reduced-density amorphous InGaZnO4 (ρ = 5.24 g cm⁻³), Ga atom (bonded to 4 O at 1.81 to 1.88 Å) (the 4th highest in coupling of 4 such), defect-free, quenched sample 3 by HSE06 on r2SCAN geometries (remark: such values missed their lab check; a learned potential made the glass) → ⁷¹Ga QCC (C_Q) -12.8 MHz